First-principles data

HSE06 predicts that ScAlO$_{3}$ (P$\bar{6}$m2) has a computed bandgap of 5.61 eV.
PBEsol predicts that Ba$_{2}$Nd$_{7}$P$_{6}$ (R$\bar{3}$m) has a volume per atom of 29.5 A^3/atom.
r2SCAN gives CaNiCuP$_{2}$ (P4/nmm) a crystallographic density D$_{x}$ of 5.06 g/cm³, a decomposition energy ΔE$_{d}$ (compound minus competing phases) of -9 meV atom⁻¹, a cohesive energy of the solid of 4.29 eV/atom and a density of states at the Fermi level of 0.23 per eV per atom.
r²SCAN, harmonic gives elpasolite BiCs2F6Na (element: F) a lowest Γ-point optical phonon frequency (r2SCAN, negative if imaginary) of 64 cm⁻¹, a max. phonon frequency at q = 0 (r2SCAN, without NAC) of 452 cm⁻¹, a r2SCAN frequency of the softest cell-doubling mode (imaginary shown as negative) of 42 cm⁻¹, a frequency of the leading phonon instability in r²SCAN (negative, 0 if no mode is unstable) of 0 cm⁻¹, a highest r2SCAN phonon frequency of 452 cm⁻¹ and a mode-averaged phonon frequency ω$_{avg}$ from the r2SCAN meta-GGA of 157 cm⁻¹.